Computed values

Sb_i in amorphous ZrB2 (inserted into the largest voids, then relaxed, average over sites) was studied in r²SCAN (remark: not checked against measurements; a learned potential made the glass), where its solution energy with bulk antimony as the reference state equals 2.22 eV.